| Crystal | Case | Functional | Remark | ¹⁷O quadrupole coupling C_Q (eQV_zz/h) [MHz] |
|---|---|---|---|---|
| amorphous InGaZnO4 | O atom (bonded to 1 In, 1 Ga and 2 Zn at 1.93 to 2.24 Å), defect-free, melt-quenched sample 6 | HSE06 on r²SCAN geometries | such values missed their lab check; a learned potential made the glass | -1.15 |